First-principles data

Compound	Case	Method	Remark	Reacting Ru-S distance at the transition state [Å]	Reacting Ru-C distance at the transition state [Å]
bare TiN(100) surface	reaction [C6H5S]* + Ru(tmm)(CO)3 → [C6H5S]Ru(tmm)(CO)2* + CO (Ru(tmm)(CO)3 = tricarbonyl(trimethylenemethane)ruthenium) at a full inhibitor layer of benzenethiol (bound by PhSH → C6H5S* + ½ H2; 2.8 per nm²), less one molecule per cell,, lateral cell area: 1.78 nm²	r²SCAN+rVV10	an unconfirmed saddle	3.23	2.97